antifluorite potassium oxide / HSE06 / theoretical lowest direct bandgap: 3.653 eV
Ba6Te2S3Se (space group C2) / PBEsol / atomic volume: 35.6 Å^3/atom
TaHfLuO$_6$ (space group P4$_2$nm, No. 102) / r2SCAN / enthalpy of formation: -3.56 eV atom⁻¹
Sr9PN5 (space group Cm) / BLYP (remark: doubtful: it includes the strain energy of another functional's geometry) / enthalpy of formation: -0.89 eV atom⁻¹
Al$_3$In$_4$As$_2$Sb$_5$ (space group R3m, No. 160), +3% strain along the [0001] axis, no transverse cell relaxation / PBEsol (remark: without LO-TO splitting) / maximum zone-center phonon frequency (no LO-TO splitting): 327 cm-1
GeSbTe$_3$ (space group P2$_1$/m, No. 11) / SCAN+rVV10 / enthalpy of formation: -0.04 eV atom⁻¹
ZrHf$_3$CN$_2$ (space group I4mm, No. 107) / HSEsol / DOS near E$_F$ (about ±0.2 eV): 0.377 states/eV per atom
Cu$_4$NbMg (space group F$\bar{4}$3m, No. 216), in the MgZrCu$_4$ lattice / vdW-DF-C09 / theoretical bandgap: 0.00 eV
CrB-type ScSi (space group Cmcm) / HSE06 / DOS near E$_F$ (about ±0.2 eV): 0.388 states/eV per atom / avg. Fermi velocity v$_F$: 5.669 10⁵ m/s
TiCaB$_4$ (space group P6/mmm, No. 191) / PBEsol (remark: without LO-TO splitting) / maximum zone-center phonon frequency (no LO-TO splitting): 817 cm-1
ordered Sr$_{0.5}$Ca$_{0.5}$LiP (space group P$\bar{3}$m1, No. 164) / r2SCAN / density: 2.734 g cm⁻³ / mean NN distance: 2.699 angstrom / lattice parameter a: 4.317 angstrom / c: 7.658 angstrom / mean bond length between the Li site and its 3 nearest neighbours: 2.497 angstrom
ordered Mg$_{0.4}$Cd$_{0.6}$S (space group R$\bar{3}$m, No. 166), -2% (10$\bar{1}$0) biaxial strain / r2SCAN / lattice parameter a: 3.814 angstrom / c: 45.55 angstrom / density: 4.828 g cm⁻³ / mean NN distance: 2.625 angstrom / shortest bond length from Mg to its first coordination sphere: 2.590 angstrom / longest Mg bond length in the first coordination shell: 2.647 angstrom
Sc$_3$La (space group P$\bar{6}$m2, No. 187) / HSEsol / theoretical bandgap: 0.00 eV
InAl5AsSb5 (space group P3m1), +3% biaxial strain in the (11-20) plane / HSE06 (remark: without LO-TO splitting) / maximum zone-center phonon frequency (no LO-TO splitting): 341 cm-1
PtPbAsO6 (space group P312) / optB88-vdW / atomic volume: 12.9 Å^3/atom
Pd$_7$Sr (space group Fm$\bar{3}$m, No. 225) / LDA / enthalpy of formation: -0.16 eV atom⁻¹